crystal	system	functional	remark	parent bulk phase energy with the monoclinic (P21/c) bulk set to zero [meV per cation]
unsupported 8-cation-layer (101) slab cleaved from ferroelectric o-HfO2 (Pca21)	bulk P along [001], HCl surface density of 1 per 36 Å² on each of the two faces	LDA on r2SCAN+rVV10 geometries	not checked against measurements	48.6
slab model of the orthorhombic Pbcn Hf0.5Zr0.5O2 (101) surface (free-standing, 5 cation layers)	4.9 x 5.7 x 5.2 Å reference cell for hkl, interleaved Hf and Zr planes, uncovered surfaces	r2SCAN on r2SCAN+rVV10 geometries	not checked against measurements	107.4
isolated slab with 6 metal-atom layers built from bulk P42/nmc ZrO2 in the (001) orientation	orientation given for a 3.6 × 3.6 × 5.2 Å bulk cell, 1 × 2 nitrogen atoms replacing 1 × 3 oxygen atoms per 26 Å² cell on each face	LDA on r2SCAN+rVV10 geometries	not checked against measurements	54.7